Hf$_4$S$_3$Se$_3$Te$_2$ (P1), point defect V$_\text{S}^{×}$ (site 3 of 3), supercell of 24 atoms; rev-vdW-DF2; electronic density of states near the Fermi level (within about 0.4 eV): 0.332 states/eV per atom
MoPt2Si3 (Pmc21), Sn substituting for Si (next to 1 Mo, 5 Pt and 2 Si), 1 in 12; rev-vdW-DF2; electronic density of states near the Fermi level (within about 0.4 eV): 0.218 states/eV per atom
Ru$_5$Ni$_2$Al$_7$ (P4/mmm), point defect Co$_\text{Ru}$ (next to 8 Al, 2 Ni and 4 Ru), 10% Co doping; BEEF-vdW; electronic density of states near the Fermi level (within about 0.4 eV): 0.560 states/eV per atom
TaMoS$_2$Se$_2$ (Pmc2$_1$), point defect Ta$_\text{Mo}^{×}$, supercell of 24 atoms; rVV10; electronic density of states near the Fermi level (within about 0.4 eV): 0.565 states/eV per atom
NbWS$_2$Se$_2$ (Cm), point defect Cl$_\text{S}$ (site 3 of 4), 1/8 substitution; r2SCAN (remark: doubtful: the average over energy may be far from the value at the Fermi level itself, and can even change the other way); electronic density of states near the Fermi level (within about 0.4 eV): 0.349 states/eV per atom
HfIn$_7$Bi$_8$ (C2), widely separated impurity pair; PBEsol; electronic density of states near the Fermi level (within about 0.4 eV): 0.491 states/eV per atom
In$_3$Te (R$\bar{3}$m); r2SCAN; electronic density of states near the Fermi level (within about 0.4 eV): 0.404 states/eV per atom
Fe$_2$Al (I4$_1$/amd); r2SCAN; electronic density of states near the Fermi level (within about 0.4 eV): 0.541 states/eV per atom; spin polarization around the Fermi energy: -40.36 %; maximum local spin moment: 2.727 μ_B